Si DB with three O nearest neighbours near the Si(001)/SiO2 interface (model #2), 2.6 Å into the amorphous SiO2 from interface 1 | HSE (remark: one site in one model; one charge is only metastable; this method missed its lab check) | transition level above valence band of Si (0/-1): 1.50 eV | transition level below conduction band of Si (0/-1): -0.37 eV | transition level above valence band of amorphous SiO2 (0/-1): 5.26 eV | transition level below conduction band of amorphous SiO2 (0/-1): 2.21 eV
interstitial H near the interface of Si3N4 on Si(001), 1.6 Å into the Si from interface 2, bonded to 2 Si at charge +1, bonded to 1 Si at charge -1 | HISS (remark: one site in one model; a metastable level in HSE06; the same calculation in HSE06 missed its lab check) | transition level above valence band of Si (0/-1): 1.38 eV